Calculated properties

[r2SCAN] (001)-oriented Ti2ZnN surface (Cmcm): surface formation energy = 1.80 J/m^2
[r2SCAN] Zn3CrN4 (Pmn21), (230) surface, no spin: surface formation energy = 1.13 J/m^2
[r2SCAN] ZnMoN2 (P63/mmc), (0001) surface (remark: may be polar): surface formation energy = 2.28 J/m^2
[r2SCAN+rVV10] (210)-oriented B2 ScAl surface: surface formation energy = 1.72 J/m^2
[PBEsol] (01-12)-oriented rhombohedral Ni3C surface, without spin polarization: surface formation energy = 2.13 J/m^2
[r2SCAN+rVV10] L10 NiPt (P4/mmm), (101) surface: surface formation energy = 2.15 J/m^2
[r2SCAN] Mo2MnB2 (P4/mbm), (111) surface: surface formation energy = 3.38 J/m^2
[r2SCAN] (103)-oriented Gd2BiO2 surface (I4/mmm): surface formation energy = 0.82 J/m^2
[r2SCAN] (113)-oriented CaCu4P3 surface (P4/mmm): surface formation energy = 0.85 J/m^2
[r2SCAN] (100)-oriented Suzuki-type Na6MgBr8 surface: surface formation energy = 0.17 J/m^2
[r2SCAN+rVV10] (110)-oriented chalcopyrite AgAlSe2 surface: surface formation energy = 0.54 J/m^2
[r2SCAN+rVV10] (100)-oriented HgCd2Te3 surface (Cmc21): surface formation energy = 0.28 J/m^2